First-principles data

transition-state theory on optB88-vdW//r2SCAN+rVV10 (no better than guessing on published processes) gives the initial uptake of tricarbonyl(2,3-dimethylbutadiene)ruthenium with no inhibitor on bare Ru(0001) versus hydroxylated hexagonal La2O3(0001), with 10.0 OH per nm² (precursor at 10 Pa) (remark: r2SCAN+rVV10 missed its lab check on sticking probabilities; first steps on ideal surfaces, not a film's selectivity; the limits are for a further step that takes 1 s or no time; the slab has a lower form; this approach missed its lab check on selectivity; uptake on Ru(0001) may be too high) a lower limit of the common logarithm of the Ru(0001)-to-La₂O₃ uptake-rate ratio at 150 °C of 3.5, a lower limit of the common logarithm of the Ru(0001)-to-La₂O₃ uptake-rate ratio at 250 °C of 4.1, a lower limit of the common logarithm of the Ru(0001)-to-La₂O₃ uptake-rate ratio at 350 °C of 4.4, a maximum log10 ratio of uptake rates, Ru(0001) over La₂O₃, at 150 °C (upper bound) of 7.0, a maximum log10 ratio of uptake rates, Ru(0001) over La₂O₃, at 250 °C (upper bound) of 9.6 and a maximum log10 ratio of uptake rates, Ru(0001) over La₂O₃, at 350 °C (upper bound) of 9.8.